r2SCAN+rVV10 predicts that an interstitial Ag atom in Mg₁₆SnTe₁₈ in No. 143 has a change of the cell's net moment with one Ag atom added of 0.00 μB. r2SCAN+rVV10 gives an interstitial Ag atom in PbHg₆Al₈Te₂₀ in No. 82 a change of the cell's net moment with one Ag atom added of 0.00 μB. r2SCAN+rVV10 predicts that an interstitial Ag atom in MgSnSe₃ in No. 70 has a change of the cell's net moment with one Ag atom added of 0.00 μB.